Simulation summary

## bare Mo(110), reaction Mo(MeCp)(CO)2(NO) → O* + C8H7MoNO2* (Mo(MeCp)(CO)2(NO) = dicarbonyl(methylcyclopentadienyl)(nitrosyl)molybdenum) at a full inhibitor layer of butanethiol (bound by BuSH → C4H9S* + ½ H2; 5.9 per nm²), less one molecule per cell,, 1.54 nm² cell
r²SCAN+rVV10 results
remark: not checked against measurements; the inhibitors move aside, over an unknown barrier
ΔE_rxn (separated reactants → adsorbed products): -4.69 eV

## reaction Ru(C2H5)Cp(CO)2* → Ru(C2H5)(CO)2* + (Cp)* on Ru(10-15)
r²SCAN+rVV10//rev-vdW-DF2 results
remark: this method puts whole depositions too far uphill
ΔE_rxn (species adsorbed separately): -2.11 eV

## methylated amorphous SiO2 with 2.8 Si-CH3/nm² and 1.4 OH/nm² (model of SiOCH), reaction O-H* + BCl3 → O-BCl2* + HCl, 1.45 nm² surface unit cell
ωB97M-V//r²SCAN+rVV10 results
remark: not checked against measurements; one patch of a glass that a learned potential made; the slab may have a lower form
ΔE_rxn (separated reactants → adsorbed products): -0.85 eV
ΔE, separated reactants → separated products: -0.74 eV
ΔE_des (gaseous product): 0.11 eV